First-principles data

| Compound | System | Theory | Remark | Solute binding energy at the most stable site relative to a substitutional site in bulk Ir, negative if bound [eV] |
|---|---|---|---|---|
| Sn impurity at the Σ9 (114)[11̄0] symmetric tilt grain boundary in face-centered cubic Ir | A = 1.25 nm² per solute | r2SCAN meta-GGA | this method missed its lab check | -1.17 |
| coherent Ir(111)/Ru(0001) interface doped with Mg | one impurity atom per 0.77 nm², near-coincidence match of 1:1 surface cells, in-plane rotation 0°, misfit accommodated by straining the ruthenium 0.5% and 0.5% | r2SCAN meta-GGA | not checked against measurements; an idealized interface, with no sites tried inside the Ru | 0.04 |